First-principles data

Formula  Symmetry  System  Functional  Result
CrIr3  Pm-3m, No. 221  point defect Mn_Ir, 1/24 substitution  DFT-r2SCAN  cell parameter a 3.806 angstrom; mean distance between the dopant and its 12 nearest neighbours 2.699 angstrom; relative change in volume per atom -0.003 %
BaNi2SnSb  P4/nmm, No. 129  -  DFT-r2SCAN  cell parameter a 4.549 angstrom; lattice parameter c 10.57 angstrom; mass density 7.518 g/cm³; nearest-neighbor distance averaged over all atoms 2.781 angstrom; shortest interatomic distance d_min 2.600 angstrom
Zr2Ni2P3  P-1, No. 2  point defect Au_Ni (site 1 of 2), 1/8 substitution  DFT-r2SCAN  cell parameter a 3.680 angstrom; b-axis lattice constant 7.037 angstrom; lattice parameter c 8.881 angstrom; mean distance between the dopant and its 4 nearest neighbours 2.411 angstrom; relative change in volume per atom 2.398 %
NiTaO4  I4_1md, No. 109  -  DFT-HSE06  cell parameter a 6.630 angstrom; lattice parameter c 5.819 angstrom; mass density 7.884 g/cm³; nearest-neighbor distance averaged over all atoms 1.900 angstrom; shortest interatomic distance d_min 1.880 angstrom
HfZrTiNi4As4  Pm, No. 6  point defect Nb_Ti, 1/4 substitution  DFT-r2SCAN  cell parameter a 6.288 angstrom; b-axis lattice constant 3.768 angstrom; lattice parameter c 7.170 angstrom; mean distance between the dopant and its 5 nearest neighbours 2.619 angstrom; relative change in volume per atom 0.281 %
ordered Ga0.75Al0.25As  Cm, No. 8  -  DFT-r2SCAN  cell parameter a 14.88 angstrom; b-axis lattice constant 3.999 angstrom; lattice parameter c 6.920 angstrom; β angle of the conventional unit cell 117.7 deg
Y8P3Te4Se  R-3m  Zr substituting for Y (next to 3 P and 3 Te), 1 in 16  DFT-r2SCAN  cell parameter a 8.250 angstrom; lattice parameter c 21.07 angstrom; mean distance between the dopant and its 6 nearest neighbours 2.915 angstrom; relative change in volume per atom -1.026 %
V2MoNi  P4/mmm, No. 123  -  DFT-r2SCAN  cell parameter a 4.112 angstrom; lattice parameter c 3.101 angstrom; mass density 8.125 g/cm³; nearest-neighbor distance averaged over all atoms 2.575 angstrom; mean interatomic distance between molybdenum and its 14 nearest neighbouring atoms 2.745 angstrom
Mo4S2Se3Te3  P1  Bi substituting for Te (site 2 of 3), 1 in 6  r²SCAN+D3(BJ)  cell parameter a 3.317 angstrom; b-axis lattice constant 5.784 angstrom; lattice parameter c 13.99 angstrom; mean distance between the dopant and its 3 nearest neighbours 2.869 angstrom; relative change in volume per atom 0.179 %
Co9Ag7  P3m1  Ni substituting for Co (site 8 of 9), 11.1% Ni  DFT-PBEsol  cell parameter a 2.665 angstrom; lattice parameter c 34.62 angstrom; mean distance between the dopant and its 12 nearest neighbours 2.615 angstrom; relative change in volume per atom -0.001 %
C11b Ti2Pd  -  point defect Re_Pd, 1/9 substitution  DFT-r2SCAN  cell parameter a 3.096 angstrom; lattice parameter c 9.925 angstrom; mean distance between the dopant and its 8 nearest neighbours 2.690 angstrom; relative change in volume per atom -0.430 %
ordered AlP0.4As0.6  C2, No. 5  -  DFT-r2SCAN  cell parameter a 12.51 angstrom; b-axis lattice constant 5.597 angstrom; lattice parameter c 8.847 angstrom; β angle of the conventional unit cell 135.0 deg